First-principles data

When CuAgGaBO4 (I-4) is calculated with hybrid DFT (HSE06) (remark: doubtful), the calculated bandgap is 1.41 eV.
We ran TASK on orthorhombic BaCaBi₂O₄I₂ (Amm2) (biaxial ε∥ = +1%, (001) plane) and found that its calculated bandgap is 4.27 eV.
When triclinic ZnZrPbO₅ (P1̄) is calculated with hybrid DFT (HSE06), the calculated bandgap is 2.71 eV.
When ZrN (P-62m) (-1.2% biaxial strain in the (0001) plane) is calculated with hybrid DFT (HSE06), the calculated bandgap is 0.00 eV. Experimentally, unstrained ZrN (phase not stated) has a band gap of 0 eV (metallic, no gap).